Computed values

Within r2SCAN+rVV10, Pd_4/β-Si3N4(10-10), NH2 density 4.5 nm⁻², NH density 4.5 nm⁻² (without surface reaction) (remark: this method missed its lab check; the flat form isn't level) is found to have an energy of the heaped or upright form less the flat-lying form of -0.21 eV.

Within r2SCAN+rVV10, monolayer MoTe2 with an adsorbed Ti_4 cluster (without surface reaction) (remark: this method missed its lab check; rests on an intact structure that is metastable against reacting with the surface; the program warned about an electronic state) is found to have an energy of the heaped or upright form less the flat-lying form of -0.47 eV.